| formula | space group | theory | states at Fermi level with spin-orbit coupling [per eV per atom] |
|---|---|---|---|
| MnVTe4 | P2/m, monoclinic | r2SCAN+rVV10 | 0.38 |